Simulation summary

Compound, Symmetry, System, Functional, Mean lattice thermal conductivity at 400 K by the Boltzmann equation in r2SCAN [W/(m K)], Lattice thermal conductivity in its worst direction at 400 K by the Boltzmann equation in r2SCAN [W/(m K)], Ratio of the best direction's lattice thermal conductivity to the worst's at 400 K by the Boltzmann equation in r2SCAN, "Mean width of the phonons, as a share of their frequency, at 400 K by the Boltzmann equation in r2SCAN [%]", Share of the lattice thermal conductivity that is tunnelling between modes at 400 K by the Boltzmann equation in r2SCAN [%]
K2NaTlZn6O8, P21, temperature: 400, Boltzmann equation in r2SCAN, 0.98, 0.77, 1.56, 5.84, 52.04